Simulation summary

| crystal | case | functional | remark | lg θ_eq for molecular adsorption at 250 °C, with no reactions considered |
|---|---|---|---|---|
| amorphous HfO2 with 6.7 OH per nm² | bis(cyclopentadienyl)cobalt adsorbed, 1.19 nm² cell, gas at 10 Pa | transition-state theory on optB88-vdW//r2SCAN+rVV10 | not checked against measurements; one patch of a glass that a learned potential made | -2.7 |